formula; symmetry; case; theory; remark; formation energy [eV per atom]
In5CuS4Se4; P-42m, tetragonal; -; LDA; doubtful: it includes the strain energy of another functional's geometry; -0.5
tantalum molybdenum silicide (Ta2MoSi2); P4/mbm, tetragonal; -; r²SCAN+SOC; -; -0.5
Ni3Cu intermetallic; Pmm2, orthorhombic; -; PBEsol; -; 0.0
Sn8TlAlZn6Ba4; I-42m, tetragonal; -; r²SCAN; -; -0.4
FeCo4Ga5 intermetallic; P4/mmm, tetragonal; -; LDA; doubtful: it includes the strain energy of another functional's geometry; -0.3
vanadium monotelluride (VTe); Cmcm, orthorhombic; -; PBEsol; -; -0.2
FePt3Ni2 intermetallic; P1, triclinic; P1-type ordering; r²SCAN; -; -0.2
niobium tin oxide (Nb3SnO6); P6322, hexagonal; -; MACE-MPA-0 (machine-learned potential); -; -2.2
nickel thallium selenide (Ni3Tl2Se2); R-3m, rhombohedral; -; r²SCAN; -; -0.2
aluminum telluride (Al2Te5); Cmc21, orthorhombic; -; LDA; doubtful: it includes the strain energy of another functional's geometry; -0.3
TaLaSbO6; P312, trigonal; -; PBEsol; -; -2.6
CeRuBiO; P4/nmm; -; PBEsol; -; -1.4
osmium iron phosphide (OsFeP2); P21/m, monoclinic; -; PET-OMat-S (machine-learned potential); -; -0.4
Ag2BiF8; C2/m; -; LDA; doubtful: it includes the strain energy of another functional's geometry; -1.6
Mg2Co2Ga3 intermetallic; C2/m, monoclinic; -; PBEsol; -; -0.2
CaKClBr2; Cmcm, orthorhombic; -; r²SCAN; -; -2.4
Hf3Y4Si3O18; Cm, monoclinic; -; r²SCAN+rVV10; doubtful: it includes the strain energy of another functional's geometry; -3.6
Ga2PdCo2IrMn2; P-4m2, tetragonal; -; PBEsol; -; -0.3
MgVBr6; R-3; -; GAM; doubtful: it includes the strain energy of another functional's geometry; -0.8
La2Rh4PdBi3 intermetallic; P-4m2, tetragonal; -; HSE06; -; -0.7
Ag6AsPSe8; Pm; -; PBEsol; -; -0.1
rubidium barium zinc sulfide (Rb2BaZn2S4); P-1, triclinic; P-1 atomic arrangement with 50% mixed pairs; BLYP; doubtful: it includes the strain energy of another functional's geometry; -1.4
lead vanadium nitride (Pb3VN3); Cmcm, orthorhombic; -; PET-OMat-S (machine-learned potential); -; 0.2
Mg4RbPAs2; P4/mmm, tetragonal; -; MACE-MPA-0 (machine-learned potential); -; -0.6